First-principles data

Compound & Space group & Theory & Vibrational free energy (50 K) [meV/atom] & Vibrational free energy (100 K) [meV/atom] & Vibrational free energy (200 K) [meV/atom] & Vibrational free energy (298 K) [meV/atom] & Vibrational free energy (600 K) [meV/atom] & Vibrational free energy (1000 K) [meV/atom] \\
\hline
orthorhombic PNF$_2$ & Cmc2$_1$ & r2SCAN+rVV10 & 94 & 91 & 79 & 62 & -24 & -187 \\
orthorhombic Ba$_2$PO$_3$N & Pnma & r2SCAN & 69 & 66 & 52 & 31 & -70 & -258 \\
monoclinic strontium yttrium zirconium oxide Sr$_2$YZrO$_6$ & P2$_1$/c & r2SCAN & 47 & 45 & 30 & 7 & -104 & -308 \\
monoclinic thallium telluride Tl$_2$Te$_3$ & C2/c & r2SCAN+rVV10 & 8 & -6 & -49 & -105 & -320 & -666 \\
tetragonal hafnium telluride Hf$_5$Te$_4$ & I4/m & r2SCAN & 21 & 16 & -10 & -47 & -205 & -474 \\
trigonal LaTiSbO$_6$ & P312 & r2SCAN & 67 & 65 & 56 & 39 & -48 & -218 \\
monoclinic La$_2$MoSiO$_8$ & P2$_1$/c & r2SCAN & 72 & 70 & 59 & 42 & -48 & -220 \\
tetragonal europium osmium phosphide EuOs$_2$P$_2$ & I4/mmm & r2SCAN & 38 & 33 & 14 & -15 & -144 & -375 \\
orthorhombic Cs-Hg-Pb compound Cs$_2$HgPb & Cmcm & r2SCAN & 4 & -12 & -61 & -122 & -355 & -724 \\
BaEu2ZnO5 & Pnma & r2SCAN & 46 & 44 & 30 & 7 & -104 & -309 \\
rhombohedral Nb$_3$AsP$_6$O$_{24}$ & R3 & r2SCAN & 91 & 90 & 81 & 67 & -9 & -161 \\
orthorhombic BaTeS$_3$ & Pnma & r2SCAN+rVV10 & 29 & 23 & 0.0 & -35 & -182 & -437 \\